Simulation summary

[r²SCAN+U] Ba4SrFeW2O12 (P2/m): density = 7.07 g/cm3, signed distance to the hull of all other phases (positive above) = 27 meV per atom
[DFT-r2SCAN] Tl3FeS4 (C2), (11-1) surface: surface energy = 0.33 J m-2
[DFT-r2SCAN] Li2AuTaTe4 (P-42m), temperature: 300: lattice contribution to the thermal conductivity at room temperature, maximized over direction (Boltzmann equation, r2SCAN functional) = 3.63 W m⁻¹ K⁻¹, average LTC at room temperature excluding isotope scattering, from r2SCAN Boltzmann transport calculations = 2.15 W m⁻¹ K⁻¹, four-phonon contribution to the total scattering rate of heat-carrying phonons at room temperature (r2SCAN) = 40 %, phonon MFP at 50% of cumulative κL at room temperature from the Boltzmann transport equation with r2SCAN = 83.2 nm, κL along a at room temperature (BTE, r2SCAN) = 1.39 W m⁻¹ K⁻¹, component of the lattice thermal conductivity tensor along b at room temperature (DFT-r2SCAN, BTE) = 1.39 W m⁻¹ K⁻¹
[DFT-r2SCAN] V2Mn5Co2Al3 (P-3m1): largest atom-resolved magnetic moment = 3.43 μB, Js = 0.17 T, absolute spin polarisation at the Fermi level = 41 %
[r²SCAN with independent particles and HSE06's gap, at long wavelengths] LaTcO5 (I41/amd): static birefringence Δn (IPA) = 0.098, index of refraction n(λ → ∞) at the independent-particle level = 2.07
[DFT-r2SCAN] CoS (cobaltous sulfide) (F-43m): E_f = -0.51 eV atom⁻¹; vs measured: CoS (α): formation enthalpy = -19.3 kcal/mol (298 K, precipitated)
[r²SCAN+rVV10] Cs3VTe4 (P213): total magnetic moment per atom = 0.00 μB per atom
[r²SCAN+rVV10] Al5O6(NO2)(OH)2 (P-1): G = 56 GPa, modulus of elasticity in tension = 140 GPa
[DFT-HSE06] calcium-ferrite-type CaGa2O4 (Pnma): total magnetic moment per atom = 0.00 μB per atom
[Boltzmann equation in PET-MAD, on a structure that the potential relaxed and DFT didn't] CdIn2SnP4 (Pmm2), temperature: 300: Γ_4ph/Γ_total of heat-carrying modes (300 K, BTE, ML potential) = 19.0 %, phonon MFP at 50% of cumulative κL at room temperature from the Boltzmann transport equation with an MLIP = 290.9 nm, BTE-calculated a-axis lattice thermal conductivity κL at room temperature using a machine learning potential (MLP) = 21.00 W m⁻¹ K⁻¹, κL along b at room temperature (BTE, MLIP) = 17.47 W m⁻¹ K⁻¹, κL,c(300 K) from MLIP + phonon BTE = 17.87 W m⁻¹ K⁻¹
[DFT-r2SCAN] Co2As (dicobalt arsenide) (Amm2): G = 71 GPa, modulus of elasticity in tension = 187 GPa
[DFT-r2SCAN] MgHgAuAlO4 (P2/m): calculated EP at the smallest direct gap = 0.91 eV